Task: estimate the PBEsol result for ScGaAl2O6 (Cm) (1 + 1 superlattice).
Answer: hole mass (harmonic mean over directions) 5.302 m_e

Task: estimate the r2SCAN+D3(BJ) result for CsAgO (Cmcm).
Answer: hole mass (harmonic mean over directions) 0.708 m_e

Task: estimate the PBEsol result for GaBIn2P4 (P-4m2) (1 + 1 superlattice).
Answer: hole mass (harmonic mean over directions) 0.153 m_e

Task: estimate the PBE result for Cs2TlInCl6 (R3m) (2 + 2 superlattice).
Answer: hole mass (harmonic mean over directions) 0.557 m_e

Q: What does RPBE give for KNaTaNbO6 (R3) (1 + 1 superlattice) (remark: doubtful)?
A: The hole mass (harmonic mean over directions) is 1.750 m_e.

Task: estimate the SCAN result for TaN (I41md).
Answer: hole mass (harmonic mean over directions) 0.179 m_e

Task: estimate the AM05 result for Sn2GeSiO8 (I-4) (remark: doubtful).
Answer: hole mass (harmonic mean over directions) 7.345 m_e

Q: What does PBE give for BaSrZr2O6 (P4/mmm) (remark: doubtful)?
A: The hole mass (harmonic mean over directions) is 1.261 m_e.

Q: What does PBEsol give for GaAlAsP (Pmm2) (3 + 3 superlattice)?
A: The hole mass (harmonic mean over directions) is 0.221 m_e.

Task: estimate the PBEsol result for ZnCdHg2S4 (Pm) (3 + 3 superlattice) (remark: doubtful: the gap is so narrow that the bands may be inverted).
Answer: hole mass (harmonic mean over directions) 0.133 m_e

Task: estimate the PBEsol result for InAl2N3 (Imm2) (remark: doubtful).
Answer: hole mass (harmonic mean over directions) 1.272 m_e

Task: estimate the GLLB-SC result for BaPbTi2O6 (Pmm2) (1 + 1 superlattice).
Answer: hole mass (harmonic mean over directions) 0.742 m_e